Computed values

amorphous InGaZnO4, Zn atom (bonded to 5 O; 2.44 Å from the defect) at interstitial H (charge +1; as a hydroxyl; nearest metals Zn at 2.4 Å, Zn at 2.5 Å, Zn at 2.5 Å, In at 2.7 Å and Ga at 2.9 Å); r²SCAN (remark: such values missed their lab check; a learned potential made the glass); QCC C_Q for Zn-67 23.8 MHz; asymmetry ηQ of the quadrupole coupling tensor 0.27